Simulation summary

With DFT (r2SCAN), we obtain for ScRu2Al2 (P4/mbm) an abs(CQ) for Ru of 97.2 MHz, a highest zero-field quadrupole resonance frequency of the Ru nuclei of 26.1 MHz, an electric field gradient Vzz at Al of -0.86 ×10²¹ V/m², an EFG asymmetry parameter η at the Al site of 0.63, an abs(CQ) for Al of 3.03 MHz and a highest zero-field quadrupole resonance frequency of the Al nuclei of 0.853 MHz. With r2SCAN+rVV10, we obtain for C16H13Br2NO (No. 11) an abs(CQ) for N of 3.59 MHz and a highest zero-field quadrupole resonance frequency of the N nuclei of 2.69 MHz.